At the PBEsol level, Pb5ZnSe6 in C2/m (+1% uniaxial strain along [001]) shows an average electron effective mass of 0.15 mₑ.

At the HISS level, C5H5BrClN in Pca21 (at 2 GPa) shows an average electron effective mass of 2.30 mₑ.

According to r2SCAN+rVV10, Sn4ZrS7Se3 in P3m1 has an average electron effective mass of 0.54 mₑ.

According to r2SCAN+rVV10, Ge5Se2I6 in C2/m has an average electron effective mass of 0.41 mₑ.